Computed values

BAsS<sub>3</sub> in P2<sub>1</sub>3, no. 198
functional: r²SCAN
density: 1.97 g/cm³
cohesive energy: 3.94 eV/atom

GdOs<sub>3</sub>B<sub>2</sub> in P6/mmm, no. 191
functional: r²SCAN
formation energy: -0.34 eV/atom

VFe<sub>3</sub>N in P4/mmm, no. 123
functional: r²SCAN
formation energy: -0.41 eV/atom

Co2AlSi2 in P-3m1
functional: the RPA on formation and cohesion (on PBEsol's orbitals)
remark: from ferromagnetic hcp Co
formation energy by the RPA: -0.42 eV per atom